Compound  Space group  Theory  MFA critical temperature Tc [K]  Curie-Weiss temperature θCW [K]  Spin-wave bandwidth [meV]
Cu9O2(PO4)4(OH)2  #2  r2SCAN+U  74  -55  43